Crystal  Space group  Theory  Result
ZnMgGeO4  Imma  r²SCAN  effective electron mass in the b direction 0.29 m₀; effective electron mass in the c direction 0.30 m₀; effective mass of electrons along the crystallographic a axis 0.32 m₀
InMgRbO3  Cmcm  r²SCAN  effective mass of electrons along the crystallographic a axis 0.32 m₀; effective electron mass in the b direction 0.33 m₀; effective electron mass in the c direction 0.33 m₀
Tl2AtBr  R-3m  r²SCAN+rVV10  ab-plane effective electron mass 0.27 m₀; effective electron mass in the c direction 0.31 m₀
V2UTlO8  P-3m1  r²SCAN+U  ab-plane effective electron mass 1.2 m₀
Tl5NbS4Cl2  Amm2  r²SCAN+rVV10  effective electron mass in the c direction 0.97 m₀; effective electron mass in the b direction 1.0 m₀; effective mass of electrons along the crystallographic a axis 15 m₀
tetragonal tungsten bronze Ta5LaK2O15  -  r²SCAN  ab-plane effective electron mass 2.5 m₀; effective electron mass in the c direction 0.42 m₀
ScFeF6  R-3  r²SCAN+U  ab-plane effective electron mass 26 m₀
Ba3Rb2Br8  C2/m  r²SCAN+rVV10  effective electron mass in the b direction 0.42 m₀; effective electron mass in the c direction 0.45 m₀; me* (⊥ bc) 0.50 m₀
ZnBaCsF6  Imma  r²SCAN  effective electron mass in the c direction 13 m₀; effective electron mass in the b direction 25 m₀; effective mass of electrons along the crystallographic a axis 33 m₀
Na3Ca2UO6  C2/m  r²SCAN+U  effective electron mass at 2° to the ab-plane normal 9.7 m₀; electron effective mass in a direction tilted 2 degrees from the a axis 11 m₀; effective electron mass in the b direction 11 m₀
C20H20S2  P-1  r²SCAN+rVV10  electron effective mass in a direction tilted 7 degrees from the a axis 2.3 m₀; effective electron mass at 18° to the ab-plane normal 8.8 m₀
CoBiRbF6  P3  r²SCAN+U  ab-plane effective electron mass 5.8 m₀; effective electron mass in the c direction 28 m₀
LiClO4·H2O  C2/c  r²SCAN  effective electron mass in the b direction 0.62 m₀; effective electron mass at 6° to the ab-plane normal 0.65 m₀; electron effective mass in a direction tilted 6 degrees from the a axis 0.76 m₀
Na2CdSnSe2S2  C2  r²SCAN+rVV10  effective electron mass at 4° to the ab-plane normal 0.30 m₀; effective electron mass in the b direction 0.38 m₀; electron effective mass in a direction tilted 4 degrees from the a axis 0.42 m₀
Ag3ScF6  P6322  r²SCAN  ab-plane effective electron mass 0.59 m₀; effective electron mass in the c direction 0.63 m₀
C17H10Br2F2N6  P21/m  r²SCAN+rVV10  effective mass of electrons along the crystallographic a axis 4.0 m₀; effective mass of electrons along the ab-plane normal 32 m₀
K3Pm2TbS6  C2/m  r²SCAN+rVV10  effective electron mass in the b direction 0.50 m₀; effective mass of electrons along the crystallographic a axis 0.50 m₀; effective mass of electrons along the ab-plane normal 0.72 m₀
TlNa2BO3  Pmmn  r²SCAN  effective electron mass in the b direction 0.31 m₀; effective mass of electrons along the crystallographic a axis 0.93 m₀; effective electron mass in the c direction 4.8 m₀
SnSrO3  P21/c  r²SCAN  me* at 7° from [10−1] 0.38 m₀; effective electron mass m*e (⊥ to that direction) 0.35 m₀
MoWScO6  P-31c  r²SCAN+U  ab-plane effective electron mass 1.4 m₀; effective electron mass in the c direction 1.5 m₀
TbNdRb2S4  P2/m  r²SCAN+rVV10  effective electron mass in the b direction 0.50 m₀; effective mass of electrons along the crystallographic a axis 0.54 m₀; effective mass of electrons along the ab-plane normal 0.73 m₀
SnSbS2Br  P21/m  r²SCAN+rVV10  effective electron mass in the b direction 0.22 m₀; me* at 4° from [10−1] 0.31 m₀; me* at 18° from [101] 0.85 m₀
ordered Rb0.5Na0.5YF4  Pmmm  r²SCAN  effective electron mass in the b direction 0.63 m₀; effective mass of electrons along the crystallographic a axis 0.67 m₀; effective electron mass in the c direction 0.67 m₀
SnCaBa2S4  P2/m  r²SCAN+rVV10  effective electron mass in the b direction 0.40 m₀; me* at 2° from [101] 0.43 m₀; me* at 3° from [10−1] 0.75 m₀